1. β-Si3N4(0001) with 6.0 NH2 and 6.0 NH per nm², N atom (in C2H7AlN; bonded to 2 H and Al; accepting 3 H bonds from N) of the adsorbed product of the step N-AlEt2* + NH3 → N-AlEt(NH2)* + C2H6 (earlier: AlEt3 monomer binds at N-H and loses Et as C2H6), coverage 0.67 per nm²: HSE06 ΔSCF on r2SCAN+rVV10 geometries (remark: its lab check passed, but had no case like this; the product may have lower forms) N 1s binding energy (referenced to the vacuum level of the adsorbate-free surface, calibrated to one measured line) 401.70 eV, N 1s BE shift from the substrate signal 1.27 eV
2. silanol-terminated SiO2 (α-cristobalite, (101) face) with 4.9 single ≡Si–OH sites per nm², N atom (in C6H19GaN3; bonded to 2 C and Ga; accepting an H bond from O) of reacted Ga(NMe2)3 (turned into C6H19GaN3 (with H from the slab, on O)), adsorbate coverage of 0.61 per nm²: PBEsol ΔSCF on r2SCAN+rVV10 geometries (remark: its lab check passed, but had no case like this; other products may be lower) N 1s binding energy (referenced to the vacuum level of the adsorbate-free surface, calibrated to one measured line) 404.52 eV